Computed values

## Al [Fm-3m], solute element Si at the (111)-oriented free surface, unreconstructed, with the B step (close-packed, with a triangular microfacet), on the vicinal (332) surface with terraces 13.1 Å wide, one Si per 8.5 Å of step, with Si in place of a top-layer Al atom in the terrace's middle
PBEsol results
remark: converged only to about 0.04 eV
work-function shift Δφ with respect to the clean surface: 0.01 eV

## AlNi [Pm-3m], adsorbed C* on the (110) facet, unreconstructed, with the step along [1-11], on the vicinal (5 4 -1) surface with terraces 10.5 Å wide, one C per 9.9 Å of step, with C at the step, bonded to 1 Ni of the step's edge, 1 Ni of the terrace, 1 Al of the step's edge and 1 Al of the terrace
PBEsol results
remark: converged only to about 0.04 eV
work-function shift Δφ with respect to the clean surface: 0.00 eV

## Rh [Fm-3m], solute element Ag at the (111)-oriented free surface, unreconstructed, with the B step (close-packed, with a triangular microfacet), on the vicinal (332) surface with terraces 12.3 Å wide, one Ag per 8.0 Å of step, with Ag in place of a step-edge Rh atom
PBEsol results
remark: converged only to about 0.04 eV
work-function shift Δφ with respect to the clean surface: 0.00 eV

## Cu [Fm-3m], solute element Co at the (100)-oriented free surface, unreconstructed, with the step along [011], on the vicinal (9 -1 1) surface with terraces 11.4 Å wide, one Co per 7.6 Å of step, with Co attached to the step as an adatom
PBEsol results
remark: converged only to about 0.04 eV
work-function shift Δφ with respect to the clean surface: -0.09 eV